NiZr6Cl15 (Im-3m) by WC => electronic density of states near the Fermi level (within about 0.4 eV) 0.357 states/eV per atom